Computed values

- the gas-phase dissociative ionization e⁻ + CrH2 → CrH + H⁺ + 2 e⁻: ωB97M-V//ωB97X-D3(BJ) (remark: not checked against measurements) reaction threshold energy from thermochemistry at 0 K 15.59 eV
- antipolar Pbca HfO2 with a cation-site Sc fraction of 6.25% and O-site vacancy fractions of 1.56% compensating plus 3.12% uncompensated, fully relaxed, single Hf30Sc2O61 SQS: GGA-PBEsol (remark: not checked against measurements) energy relative to the polar orthorhombic Pca2_1 phase -13.4 meV per formula unit